Calculated properties

| Crystal | Space group | Case | Functional | Remark | Result |
|---|---|---|---|---|---|
| tetragonal Hg$_{2}$SiS$_{4}$ | I$\bar{4}$2m | - | DFT-HSE06 | - | volume 25 Å³/atom |
| orthorhombic Ti$_{3}$AlC | Cmcm | neutral Ti monovacancy (VTi) (15-fold site), 30-atom simulation cell | DFT-r2SCAN | - | mean outward shift of the defect site's first shell of neighbours 0.043 Å; largest shift of a host atom 0.104 Å |
| Pd7GaAs2 | I4/mmm | (100) surface, 5.9 Å film | DFT-PBEsol | - | work function 4.6 eV |
| hexagonal Ba$_{4}$SrIn$_{6}$ | P$\bar{6}$m2 | neutral In monovacancy (VIn) (10-fold site), vs. pure elements, 33 atoms/cell | DFT-r2SCAN | - | formation energy 1.3 eV |
| AlB2-type MgB$_{2}$ | - | - | vdW-DF | - | density of states within about 0.4 eV of the Fermi level 0.233 states/eV per atom |
| orthorhombic Hf$_{3}$Nb$_{3}$Pd$_{4}$Al$_{6}$ | Amm2 | - | DFT-HSE06 | - | calculated band gap 0.0 eV |
| tetragonal LaScZn$_{2}$ | P4/mmm | - | DFT-PBEsol | without LO-TO splitting | highest zone-center phonon 198 cm-1 |
| orthorhombic Pd$_{5}$CuSn$_{2}$ | Pbam | neutral Sn monovacancy (VSn), 32-atom simulation cell | r²SCAN+D3(BJ)-ATM | - | density of states within about 0.4 eV of the Fermi level 0.262 states/eV per atom |
| monoclinic Ta$_{2}$Mo | C2/m | - | PET-OMAD-S (machine-learned potential) | - | formation energy -0.1 eV/atom |
| rhombohedral Cd$_{5}$Zn$_{3}$Se$_{6}$Te$_{2}$ | R3m | In substituting for Zn (InZn) (site 1 of 3), 1 out of 9 | DFT-HSE06 | - | calculated gap between filled and empty levels 0.000 eV |
| tetragonal WCoNi$_{2}$ | I4/mmm | - | DFT (LDA) | doubtful: it includes the strain energy of another functional's geometry | formation energy -0.1 eV/atom |
| rhombohedral NiGaSn$_{2}$O$_{6}$ | R3 | - | HSE12 | - | magnetic moment 0.2 μB/atom |
| cubic La$_{4}$As$_{3}$N | Pm$\bar{3}$m | - | MACE-MPA-0 (machine-learned potential) | - | shear modulus (Hill average) 45.34 GPa; Young's modulus (Hill average) 111.4 GPa; highest zone-centre vibration of the computed cell 169.6 cm⁻¹; Poisson's ratio (Hill average) 0.229; longitudinal speed of sound in a polycrystal 4.617 km/s; transverse speed of sound in a polycrystal 2.739 km/s |
| AlBaPdSi2 | I-4m2 | La_Ba, 1 out of 5 | DFT-r2SCAN | - | substitution energy -1.2 eV |
| monoclinic ScWN$_{3}$ | P2$_{1}$/m | - | DFT-HSE06 | - | calculated smallest direct gap 2.780 eV |
| orthorhombic Zr$_{4}$P$_{3}$O | Cmmm | - | GAM | - | density of states within about 0.4 eV of the Fermi level 0.551 states/eV per atom |